First-principles data

According to BEEF-vdW on rescaled rev-vdW-DF2 geometries, Ir in place of one Si atom 1.5 Å below the Si-terminated IrSi(011) surface (axes b < a < c) (remark: the same calculation in rev-vdW-DF2 missed its lab check on pure metals; a whole plane shifted sideways, so it may depend on the slab's size; reference state: a whole plane shifted sideways, so it may depend on the slab's size) has a segregation energy (from the like site 4.5 Å deep, negative if this site is favored) of -0.53 eV.

At the RPBE on rescaled rev-vdW-DF2 geometries level, a single Ru-for-Si substitution in the surface plane of Ti5Si3(0001) with mixed Si/Ti termination (remark: the same calculation in rev-vdW-DF2 missed its lab check on pure metals; reference state: run without spin, though it may be magnetic) shows a segregation energy (from the like site 5.1 Å deep, negative if this site is favored) of -0.48 eV.

According to BEEF-vdW on rescaled rev-vdW-DF2 geometries, one iridium atom incorporated on the cobalt sublattice of CoSi at 0.1 Å below the Co/Si-terminated (100) face (remark: the same calculation in rev-vdW-DF2 missed its lab check on pure metals) has a segregation energy (from the like site 4.3 Å deep, negative if this site is favored) of -0.65 eV.

According to HSE06 on r²SCAN geometries (VASP), the Sc-on-Si substitutional defect at the (0001)-plane I3 (T2) SF in Si (No. 194) (charge state -1) (remark: not checked against measurements; a lower structure may be missing) has a segregation energy (on the site nearest the fault plane, negative if bound) of 0.110 eV and a segregation energy (on the site near the fault that is lowest in r2SCAN, but not in this method, negative if bound) of 0.135 eV.